Simulation summary

CNNb₂Ta₂ (space group P3m1), ε_biax = -2% in the (112̄0) plane by r²SCAN → ε⊥ (normal to the (112̄0) plane) 1.470 %
ScPd2Zn3 (space group P4mm) by HSE06 → DOS near EF (about ±0.4 eV) 0.326 states/eV per atom
CoFeSi₂Sr (space group I4̄m2) by HSE06 (remark: without LO-TO splitting) → ω_max(Γ) 437 cm⁻¹
NS₃Y₄ (space group Cmmm) by rSCAN → V/N 19.5 A^3/atom
AlGa₂Sb₅Tl₂ (space group R3m) by PET-OMAD-S (machine-learned potential) → enthalpy of formation 0.02 eV/atom
ClH₂I₃Lu₂ (space group P3m1) by HSE06+D3 → V/N 24.4 A^3/atom
AgCsKSb (space group P2₁/m), (001) biaxial strain, ε∥ = -3.6%, ε⊥ = 0 by DD-r2SCANH → calculated band-gap energy 1.98 eV
rutile-type O₂Si, -3% strain along the [100] axis, no transverse cell relaxation by r²SCAN → total energy per atom referenced to zero strain 11.17 meV per atom, uniaxial tensile stress (negative in compression) -14.89 GPa